Crystal & Symmetry & System & Method & Remark & Result \\
\hline
Ca3Cd2Se4Te & Cm, no. 8 & - & DFT (LDA) & doubtful: it includes the strain energy of another functional's geometry & enthalpy of mixing ΔH_mix from the I4/m end members Ca5Se4Te and Cd5Se4Te 20.90 meV atom⁻¹ \\
Ga2AlN3 & I-4m2, no. 119 & biaxially strained by -1.5% in the (110) plane & MS2 & - & energy difference ΔE with respect to the unstrained lattice 4.738 meV atom⁻¹; half-trace of the in-plane stress tensor (compression negative) -4.202 GPa \\
LiCdPO4 & I-4, no. 82 & - & DFT-r2SCAN & - & orientationally averaged effective hole mass (harmonic average) 3.721 m0 \\
LiSbTe2 & R-3m, no. 166 & - & PET-OMAD-S+D3(BJ) (machine-learned potential) & - & volume per atom 26 A^3/atom \\
MgYGaGe2 & P3m1, no. 156 & - & DFT-r2SCAN & - & unit cell dimension a 4.259 Å; length of lattice vector c 6.909 Å; density 5.022 g/cm³; average nearest-neighbor distance ⟨d_NN⟩ 2.680 Å \\
BaRuAs & P4/nmm, no. 129 & biaxially strained by -2% in the (001) plane & DFT-PBEsol & - & density of states N(E) averaged over approximately E_F ± 0.2 eV 0.759 states/eV per atom; energy difference ΔE with respect to the unstrained lattice 8.031 meV atom⁻¹; half-trace of the in-plane stress tensor (compression negative) -2.249 GPa \\
NbTaCN & P31m & - & DFT (LDA) & - & density of states N(E) averaged over approximately E_F ± 0.4 eV 0.393 states/eV per atom \\
LaRh2GeP & I4mm, no. 107 & - & BEEF-vdW & - & volume per atom 18 A^3/atom \\
HgCd5S3Se3 & P3m1, no. 156 & - & DFT-PBEsol & - & formation energy from the elements -0.5 eV atom⁻¹ \\
MoFe3 & I4/mmm, no. 139 & - & DFT-PBEsol & doubtful & density 9.642 g/cm³; average nearest-neighbor distance ⟨d_NN⟩ 2.506 Å; unit cell dimension a 3.544 Å; length of lattice vector c 7.227 Å; average Fe-site bond length (12 nearest neighbors) 2.522 Å \\
Si7C & I-42m, no. 121 & under an applied pressure of 5 GPa & DFT-PBEsol & without LO-TO splitting & maximum zone-center phonon frequency (no LO-TO splitting) 740 cm-1 \\
PbSi3 & C2/m, no. 12 & - & PET-OMat-S (machine-learned potential) & - & volume per atom 25 A^3/atom \\
Sc2CdGa & Immm, no. 71 & - & DFT-r2SCAN & - & unit cell dimension a 4.850 Å; lattice parameter b 4.852 Å; length of lattice vector c 6.861 Å; density 5.596 g/cm³; average nearest-neighbor distance ⟨d_NN⟩ 2.970 Å; average distance d_avg from Cd to the 8 nearest atoms 2.971 Å \\
TiNbCoSi2 & I-4m2 & - & WC & - & net magnetization 0.4 μB/atom \\
3R-TaSe2 & R3m & at 2 GPa & rVV10 & without LO-TO splitting & maximum zone-center phonon frequency (no LO-TO splitting) 241 cm-1 \\
FeSi-type cobalt monosilicide & - & uniaxial strain ∥ [111]: +3% & DFT (LDA) & - & calculated band gap 0.0 eV \\